crystal, space group, case, theory, remark, result
a-In-Hf-Zn-O (In:Hf:Zn = 3:1:2) containing an H_i defect, -, mean for 3 sites with 2 indium and 1 hafnium next to the hydroxyl oxygen, HSE06, a learned potential made the glass; not checked against measurements, "lowest single-hop barrier (charge +1, the proton moves to another O) 0.73 eV"
"Ru(CO)4(ads) → Ru(CO)3(ads) + CO(ads) on O-covered Ru(0001), initial O coverage 5.9 atoms nm⁻²", -, 1.02 nm² of surface per periodic cell, r2SCAN+rVV10//rev-vdW-DF2, "the same calculation in rev-vdW-DF2 missed its lab check on clean surfaces' barriers; the layer rearranges into a higher form than its reference, and a lower one may exist", activation barrier from the adsorbed reactant 0.20 eV; energy of the transition state relative to the gas-phase reactant -3.35 eV
interstitial O in amorphous In2O3, -, "at a site where it rests at charge 0 as a peroxide ion, with O bonded to In at 2.21 Å, In at 2.42 Å, and O bonded to In at 2.25 Å, In at 2.32 Å, In at 2.56 Å", DD-PBE0, "a learned potential made the glass; not checked against measurements, and a related check on crystals missed; one site in one model", transition level below conduction band (0/-2) 1.11 eV; transition level above valence band (0/-2) 1.39 eV
gas-phase dissociative ionization e⁻ + Ti(NCO)(NMe2)3 → Ti(NCO)(NMe2)2⁺ + NMe2 + 2 e⁻, -, -, PBE0-D3(BJ)//ωB97X-D3(BJ), not checked against measurements, thermochemical threshold energy at 0 K 9.66 eV
SrTiO3–SrSnO3 perovskite superlattice with (110) orientation, -, "1/1 cation-layer stacking, stress-free", PBEsol, not checked against measurements, energy relative to 0.5 perovskite SrTiO3 + 0.5 perovskite SrSnO3 58.0 meV per formula unit
wurtzite AlN, P63mc, "As on N's site, net spin 1 μB at charge +1 and 0 μB at charge 0", HSE06, such energies were too low in their lab check, vertical emission energy if radiative (electron capture at charge +1) 3.50 eV; vertical photoionization energy (electron release from charge 0) 5.07 eV; vertical emission energy if radiative (hole capture at charge 0) 0.52 eV; vertical photoionization energy (hole release from charge +1) 2.09 eV
short-circuited RuAl(110)/wurtzite AlN(0001)/RuAl(110) capacitor, -, "8 cation planes thick, CsCl-type RuAl strained to fit the film, abrupt single-domain model, polarized from bottom to top, with one N vacancy in the outermost layer at the top interface, one per 83 Å², neutral cell", r2SCAN+rVV10, not checked against measurements; the electrode is strained by up to 6.2%; an electrode reconstructed, distance from the emptied site to the nearest Ru (after relaxation) 2.41 Å; distance from the emptied site to the nearest Al (after relaxation) 1.98 Å
GaNi, "Pm-3m, #221", "decohesion between adjacent (110) planes, nickel and gallium in the top layer of each fracture surface, split between planes spaced 2.03 Å apart", r2SCAN, -, rigid separation energy (at a rigid opening of 0.15 Å) 0.105 J/m²; rigid separation energy (at a rigid opening of 0.3 Å) 0.351 J/m²; rigid separation energy (at a rigid opening of 0.45 Å) 0.650 J/m²; rigid separation energy (at a rigid opening of 0.6 Å) 0.956 J/m²; rigid separation energy (at a rigid opening of 0.8 Å) 1.332 J/m²; rigid separation energy (at a rigid opening of 1.05 Å) 1.719 J/m²
Zn at the coincidence interface of Ru(0001) with TiN(001), -, "one solute atom per 1.01 nm², matched at 16:11 surface cells, rotated by 4.3°, TiN strained by 3.1% and -0.2%", PBEsol, "not checked against measurements; an idealized interface, with no sites tried inside the TiN", segregation energy from a substitutional site in bulk Ru (negative if bound) (most stable site) -1.24 eV
amorphous In-Zn-O with In:Zn = 5:1, -, "O atom (of a hydroxyl; neighbours In at 2.18 Å (which has 6 O), In at 2.29 Å (6 O), In at 2.56 Å (6 O); H at 0.975 Å; 0.97 Å from the defect) at interstitial H (charge +1; as a hydroxyl; nearest metals Zn at 2.5 Å, In at 2.6 Å, In at 2.7 Å, In at 2.9 Å and In at 3.1 Å)", LAK on r2SCAN geometries, such values missed their lab check; a learned potential made the glass, quadrupole coupling C_Q of ¹⁷O -5.99 MHz; field-gradient asymmetry η 0.30
amorphous Ga-Zn-O with Ga:Zn = 2:1, -, "O atom (bonded to 2 Ga and 1 Zn; 3.50 Å from the defect) at an O vacancy holding one H (charge +1; as H on metal; the missing O was bonded to 2 Ga and 2 Zn; nearest metals Ga at 1.7 Å, Ga at 2.2 Å, Zn at 2.5 Å, Zn at 2.5 Å and Zn at 2.9 Å)", r2SCAN, "not checked against measurements; a learned potential made the glass; without the cell's charged background, about 0.2 eV higher per unit of positive charge; with the core hole its sign may differ", initial-state O 1s binding-energy shift (relative to its element's mean in the defect-free film) -0.26 eV; initial-state O 1s binding-energy shift (relative to the same atom without the defect) 0.14 eV
gaseous Ni(OH)(hfac), -, name: (hexafluoroacetylacetonato)(hydroxo)nickel, ωB97M-V//ωB97X-D3(BJ), not checked against measurements; spin-contaminated, vertical ionization energy 10.16 eV
ZrO2, P21/c, "baddeleyite structure, axes a < b < c, β = 99°, in tension along [001], other stresses relaxed", r2SCAN, "past the peak, where the crystal may have given way", distance between the Zr-O neighbours that the load stretches most (at 8.4% tensile strain) 2.558 Å
(101) surface of α-cristobalite SiO2 with 4.9 Q³ silanols/nm², -, "band of the Si-O stretch of O bonded to Ga and Si (one mode per cell) at the reacting site after the step O-SiMe3* + GaMe3 → O-GaMe2* + SiMe4 (earlier: SiMe3(NMe2) binds at O-H and loses NMe2 as HNMe2), cell covering 1.6 square nanometres", rev-vdW-DF2, such values missed their lab check in r2SCAN+rVV10; the product may have lower forms, harmonic wavenumber 979 cm-1
a 3-atom Bi cluster on bare MgO(100), -, "lowest form found, unreacted with the surface", r2SCAN+rVV10, this method missed its lab check; the flat form isn't level, binding energy per atom against isolated adatoms (positive if bound) 1.42 eV; energy to detach one atom as an isolated adatom 2.17 eV; binding energy per atom against free atoms (positive if bound) 1.83 eV
a-In–Ga–Zn–O with cation ratio In:Ga:Zn = 2:3:1, -, "O atom (bonded to 1 In, 1 Ga and 1 Zn; 3.43 Å from the defect) at an O vacancy with one H 2.0 Å away (charge -1; as H on metal; the missing O was bonded to 1 In and 2 Ga; the metals nearest to the vacant site are In at 1.5 Å, Ga at 2.0 Å, Ga at 2.6 Å, Zn at 3.3 Å and Ga at 3.4 Å)", r2SCAN, "not checked against measurements; a learned potential made the glass; it may ionize in a larger cell; metals trap two of the electrons, and in HSE06 such forms are almost never as stable as charge +1; without the cell's charged background, about 0.2 eV higher per unit of positive charge; with the core hole its sign may differ", initial-state O 1s binding-energy shift (relative to its element's mean in the defect-free film) -0.58 eV; initial-state O 1s binding-energy shift (relative to the same atom without the defect) -0.02 eV